Bi2Sb4Se6Te3, two-dimensional crystal
functional: r2SCAN
E_vac − E_VBM: 5.65 eV

trigonal ordered Mg0.5Cd0.5Se(11-20) slab in #156, 4.3-Å-thick slab
functional: PBEsol
E_surf: 0.35 J/m^2

InAl2As3 in P3m1, Mg substituting for Al (site 1 of 2), under -1% of biaxial strain in the (0001) plane ({111} on the underlying cubic axes), 1 in 8
functional: AM05
remark: doubtful: it includes the strain energy of another functional's geometry
ΔE_sub: 0.60 eV

alpha-Zr in #194, neutral H_i defect, 36-atom host supercell, chemical potentials taken from the elemental phases
functional: MACE-MPA-0 (machine-learned potential)
formation energy: -0.57 eV